{"formula": "Ca-doped m-HfO2 (P21/c), 3.12 cat% Ca, with 1.56% compensating O vacancies", "case": "epitaxially strained to the (111) plane of the polar phase at +2% biaxial strain, in its own lowest-energy orientation, single Hf31CaO63 SQS", "xc": "r2SCAN+rVV10", "effective CN of Ca": 5.9, "average first-shell bond length of Ca [Å]": 2.274, "effective CN of Hf": 6.6, "average first-shell bond length of Hf [Å]": 2.121, "effective CN of O": 3.4, "average first-shell bond length of O [Å]": 2.121}
{"formula": "Ca-doped antipolar orthorhombic Pbca ZrO2 with 3.12% Ca on the cation sites and 1.56% charge-compensating O vacancies on the O sites", "case": "epitaxially strained to the (001) plane of the polar phase at -1% biaxial strain, in its own lowest-energy orientation, single Zr31CaO63 SQS", "xc": "r2SCAN+rVV10", "effective CN of Ca": 6.0, "average first-shell bond length of Ca [Å]": 2.298, "effective CN of Zr": 6.7, "average first-shell bond length of Zr [Å]": 2.140, "effective CN of O": 3.4, "average first-shell bond length of O [Å]": 2.141}
{"formula": "polar o-Hf0.5Zr0.5O2 with 3.12% of the cations replaced by Ca and 1.56% of the O sites left vacant as compensation", "case": "(001) film, εxx = εyy = -3%, single SQS cell (Zr16Hf15CaO63)", "xc": "r2SCAN+rVV10", "effective CN of Ca": 5.8, "average first-shell bond length of Ca [Å]": 2.267, "effective CN of Hf": 6.7, "average first-shell bond length of Hf [Å]": 2.105, "effective CN of Zr": 6.7, "average first-shell bond length of Zr [Å]": 2.119}